According to LDA, Ga₃AlN₂Sb₂ (#35) has a density of electronic states g(E) within roughly 0.2 eV on either side of the Fermi level of 0.296 states/eV per atom.